Calculated properties

Within SevenNet-0 (machine-learned potential), Al1 Cd1 In1 O4 (R3m) is found to have a frequency of the lowest Γ-point optical mode (negative values denote imaginary frequencies) of 66.54 cm⁻¹. Mg5ZnO6 (Cmmm) was studied in GGA-PBEsol, where its frequency of the lowest Γ-point optical mode (negative values denote imaginary frequencies) equals 170.3 cm⁻¹, its average ε_∞ equals 3.502 and its zero-frequency electronic refractive index (directional average) equals 1.871. InGaO3 (R3c) was studied in GGA-PBEsol, where its frequency of the lowest Γ-point optical mode (negative values denote imaginary frequencies) equals 133.2 cm⁻¹. niobium(V) fluoride (I4/m) (in the unit cell of BiF5) was studied in r2SCAN+D3(BJ), where its frequency of the lowest Γ-point optical mode (negative values denote imaginary frequencies) equals -230.5 cm⁻¹, its average ε_∞ equals 2.373, its zero-frequency electronic refractive index (directional average) equals 1.540 and its birefringence (n_e − n_o) equals 0.003. Within PBEsol+D3(BJ), InGaN2 (P3m1) is found to have a frequency of the lowest Γ-point optical mode (negative values denote imaginary frequencies) of 99.40 cm⁻¹. Within SevenNet-0 (machine-learned potential), Nb2 Se5 (Pmmn) is found to have a frequency of the lowest Γ-point optical mode (negative values denote imaginary frequencies) of 22.76 cm⁻¹. Within r²SCAN, TiTaRu2 (Fm-3m) (at 12 GPa) is found to have a frequency of the lowest Γ-point optical mode (negative values denote imaginary frequencies) of 181.6 cm⁻¹. Within GGA-PBEsol, hcp metallic silver (P63/mmc) (-1.5% (0001) biaxial strain) is found to have a frequency of the lowest Γ-point optical mode (negative values denote imaginary frequencies) of 69.16 cm⁻¹. Within GGA-PBE, α-anhydrous beryllium sulfate (at 6 GPa) is found to have a frequency of the lowest Γ-point optical mode (negative values denote imaginary frequencies) of 210.7 cm⁻¹ and an average ε_∞ of 2.558. Hf1 O6 Ti1 Zr1 (P3m1) was studied in CHGNet 0.3.0 (machine-learned potential), where its frequency of the lowest Γ-point optical mode (negative values denote imaginary frequencies) equals -163.0 cm⁻¹. A nanosheet of S4 Sn1 Ti1 (isotropic in-plane strain of +3%) was studied in r²SCAN, where its frequency of the lowest Γ-point optical mode (negative values denote imaginary frequencies) equals -119.1 cm⁻¹. As measured, unstrained AlN (P63mc) has an electronic permittivity of 4.6. aluminium nitride (+1% strain along [1-100], no Poisson relaxation) was studied in GGA-PBEsol, where its frequency of the lowest Γ-point optical mode (negative values denote imaginary frequencies) equals 235.6 cm⁻¹ and its average ε_∞ equals 4.583. Ge1 Sn1 (P63mc) (+2.4% biaxial strain in (11-20), no Poisson relaxation) was studied in GFN1-xTB (tight binding), where its frequency of the lowest Γ-point optical mode (negative values denote imaginary frequencies) equals 36.78 cm⁻¹. Within PET-OMat-S (machine-learned potential), Al1 As2 Sb1 (P3m1) is found to have a frequency of the lowest Γ-point optical mode (negative values denote imaginary frequencies) of 62.87 cm⁻¹. pyrochlore lanthanum dititanate (Fd-3m) (+1% (001) biaxial strain) was studied in GGA-PBEsol, where its frequency of the lowest Γ-point optical mode (negative values denote imaginary frequencies) equals -118.9 cm⁻¹. Within GGA-PBEsol, Cd1 In1 O4 Sc1 (R3m) is found to have a frequency of the lowest Γ-point optical mode (negative values denote imaginary frequencies) of 56.29 cm⁻¹. Within rigid-ion Morse (force field), manganese metastannate (R3c) is found to have a frequency of the lowest Γ-point optical mode (negative values denote imaginary frequencies) of 132.1 cm⁻¹. hcp cobalt metal (P63/mmc) was studied in GGA-PBEsol, where its frequency of the lowest Γ-point optical mode (negative values denote imaginary frequencies) equals 163.6 cm⁻¹. Within GGA-PBEsol, Hg2MgSTe2 (Imm2) (+2% uniaxial strain along [100]) is found to have a frequency of the lowest Γ-point optical mode (negative values denote imaginary frequencies) of 15.53 cm⁻¹. Within SevenNet-l3i5 (machine-learned potential), Ni3 Pt1 Si2 Sn2 (Pm) is found to have a frequency of the lowest Γ-point optical mode (negative values denote imaginary frequencies) of 81.11 cm⁻¹. Ge1 Si3 (R3m) (-3% (0001) biaxial strain) was studied in Tersoff (force field), where its frequency of the lowest Γ-point optical mode (negative values denote imaginary frequencies) equals 151.3 cm⁻¹. rutile nickelous fluoride (P42/mnm) was studied in GGA-PBEsol, where its frequency of the lowest Γ-point optical mode (negative values denote imaginary frequencies) equals 69.57 cm⁻¹. Ge1 S2 Se2 Si1 (C2) was studied in PET-OMat-S (machine-learned potential) (remark: doubtful: it relaxed to a cell whose proportions differ from the given one's by over 8%), where its frequency of the lowest Γ-point optical mode (negative values denote imaginary frequencies) equals 51.56 cm⁻¹. Within MACE-MPA-0 (machine-learned potential), Ge2 S1 Se1 (R3m) is found to have a frequency of the lowest Γ-point optical mode (negative values denote imaginary frequencies) of 78.68 cm⁻¹. B2 WMo (-0.75% (001) biaxial strain) was studied in GGA-PBE, where its frequency of the lowest Γ-point optical mode (negative values denote imaginary frequencies) equals 185.8 cm⁻¹. Within SevenNet-0 (machine-learned potential), Hf2 N5 Nb2 Si1 (Immm) is found to have a frequency of the lowest Γ-point optical mode (negative values denote imaginary frequencies) of -372.9 cm⁻¹. Hf2 Nb1 O8 Ti1 (P2/m) was studied in SevenNet-l3i5 (machine-learned potential), where its frequency of the lowest Γ-point optical mode (negative values denote imaginary frequencies) equals 20.98 cm⁻¹. Within MACE-MPA-0 (machine-learned potential), Sr2ZrRuO6 (I4/m) is found to have a frequency of the lowest Γ-point optical mode (negative values denote imaginary frequencies) of -44.44 cm⁻¹. B1 Li1 Te2 (P3m1) was studied in LDA, where its frequency of the lowest Γ-point optical mode (negative values denote imaginary frequencies) equals 32.05 cm⁻¹. Within AM05, B3 In1 P4 (P-43m) is found to have a frequency of the lowest Γ-point optical mode (negative values denote imaginary frequencies) of 129.1 cm⁻¹. Within GGA-PBEsol, O3 Sn1 Ti1 (Amm2) is found to have a frequency of the lowest Γ-point optical mode (negative values denote imaginary frequencies) of -54.27 cm⁻¹, an average ε_∞ of 7.685 and a zero-frequency electronic refractive index (directional average) of 2.772. Ge6 Pb2 Si3 Sn1 (P31m) was studied in GGA-PBEsol, where its frequency of the lowest Γ-point optical mode (negative values denote imaginary frequencies) equals 37.94 cm⁻¹.